DFT results

Formula, Space group, Functional, Result
karrooite (MgTi2O5), Cmcm, r2SCAN meta-GGA, B/G ratio 2.25; speed of sound (longitudinal) 8.80 km/s; speed of sound (transverse waves) 4.65 km/s; mean sound velocity vm 5.20 km/s; θD 689 K; κ_min 2.0 W/m·K
C7H6N6O2, "P-1, no. 2", r2SCAN+rVV10, stiffness coefficient c45 2.7 GPa; stiffness coefficient c46 -1.1 GPa; stiffness coefficient c56 -2.1 GPa
La3Ba2S6, "C2/m, no. 12", r2SCAN+rVV10, rigidity modulus 27.3 GPa; E-modulus 69.5 GPa; ν 0.27; mass per unit volume 4.33 g/cm³; bulk modulus B 51.1 GPa; A^U 0.93
MnBa5N5, "C2/m, no. 12", r2SCAN meta-GGA, "DOS effective mass md* of the conduction band 4.8 m₀; Nc at 300 K 2.7e+20 cm⁻³; ΔE to next CB (same spin) 0.02 eV; effective mass of a hole (m*h) 5.3 m₀; m*_DOS,h 6.6 m₀; Nv at 300 K 4.2e+20 cm⁻³"
Mg2ScLa9, "P4/mmm, no. 123", r2SCAN meta-GGA, logarithmic volume derivative of the magnetic moment 8.93; bulk modulus B 28.3 GPa
Ta2PuRb2O7, "I4/mmm, no. 139", r2SCAN+U, spectral reflectance R(λ) at 450 nm 10 %; spectral reflectance R(λ) at 550 nm 9 %; spectral reflectance R(λ) at 633 nm 7 %; spectral reflectance R(λ) at 650 nm 7 %
NpK2SbSe4, "P2/m, no. 10", r2SCAN+rVV10, computed smallest valence-to-conduction band separation at the same k-point 0.49 eV
CrSrCsO4, "P2_1/m, no. 11", HSE06 hybrid DFT, computed energy band gap 2.25 eV
Cr2K2GeS6, "C2/m, no. 12", r2SCAN meta-GGA, total magnetic moment per atom 0.00 Bohr magnetons per atom
Zn3Ag2Sr, "P6/mmm, no. 191", r2SCAN meta-GGA, real part of the dielectric constant at a wavelength of 633 nm -13; ε2 at 633 nm 12
Sn3InY2, "Cmmm, no. 65", r2SCAN meta-GGA, worst-axis resistivity scaling figure of merit ρ0 × λ 19.2 ×10⁻¹⁶ Ω m²
Ti2GaKO6, "C2/c, no. 15", r2SCAN+SOC, valence-band spin-splitting energy 0.00 meV; spin-splitting coefficient αVB 0.00 eV Å; spin splitting of the conduction band 0.00 meV; SOC-induced spin-splitting parameter α (conduction band) 0.00 eV Å
SnCrRb2Br6, "I4/mmm, no. 139", r2SCAN+U+rVV10, N(EF) including spin-orbit coupling 0.14 per eV per atom
TeS2 (tellurium disulfide), "R-3m, no. 166", r2SCAN+rVV10 shifted to the HSE06 gap, RI (long-wavelength limit) 3.95; ε_inf 15.6; real part of the complex refractive index at 589 nm 4.98; optical anisotropy Δn in the long-wavelength limit 0.587; birefringence Δn at 589 nm 1.383; threshold energy for direct absorption of 1 per micrometer 1.25 eV
Ca2Pt2Ge, Fdd2, r2SCAN meta-GGA, interband contribution to ε2 at 0.5 eV 59; interband contribution to ε2 at 0.75 eV 40; interband contribution to ε2 at 1 eV 36; interband contribution to ε2 at 1.25 eV 25; interband contribution to ε2 at 1.5 eV 19; interband contribution to ε2 at 2 eV 13
HfFeBi2O6, "P2_1/c, no. 14", r2SCAN+U shifted to the HSE06 gap, RI at 589 nm (along b) 2.48; 589 nm refractive index for polarization 24° off the c-axis 2.50; 589 nm refractive index along an indicatrix axis inclined at 11° to a 2.54
PtIrNbTa, "Pmmm, no. 47", r2SCAN meta-GGA, free-carrier plasma frequency 6.94 eV; Fermi-surface rms average of vF 6.78 ×10⁵ m/s; figure of merit ρ0λ 7.40 ×10⁻¹⁶ Ω m²; smallest principal plasma frequency 6.84 eV; largest principal plasma frequency 7.02 eV; ρ × λ (best axis) 7.11 ×10⁻¹⁶ Ω m²
BiSrO2Cl, "Cmcm, no. 63", r2SCAN meta-GGA, electron occupation of the 3p subshell per chlorine atom 5.7; Cl 3p-band center vs. VBM (occupied states) -2.25 eV
AuRu2Y4, "R-3m, no. 166", r2SCAN meta-GGA, avg. Bader charge (Y) 1.48 e; avg. Bader charge (Ru) -2.19 e; avg. Bader charge (Au) -1.55 e
TcK2Br5Cl, "I4mm, no. 107", r2SCAN+rVV10, EFG tensor eigenvalue Vzz for K 0.156 ×10²¹ V/m²; K quadrupolar asymmetry parameter ηQ 0.19; absolute value of the nuclear quadrupole coupling constant of potassium 0.227 MHz; highest K NQR frequency 0.114 MHz; EFG tensor eigenvalue Vzz for Tc -1.94 ×10²¹ V/m²; Tc quadrupolar asymmetry parameter ηQ 0.02
GaCu2TlS4, "I-42m, no. 121", r2SCAN meta-GGA, N(EF) including spin-orbit coupling 0.00 per eV per atom
SrI2 (strontium iodide), "Pbca, no. 61", r2SCAN+rVV10, minimum strontium–iodine bond distance d_min 3.27 Å
CaMg6Ga6, Immm, r2SCAN meta-GGA, 3d-projected local density of states at the Fermi level per eV per calcium atom 0.31; 4s-projected local density of states at the Fermi level per eV per gallium atom 0.091; 4p-projected local density of states at the Fermi level per eV per gallium atom 0.30
CrCoSe4, "C2/m, no. 12", r2SCAN+rVV10, cell volume per atom 19.1 Å³/atom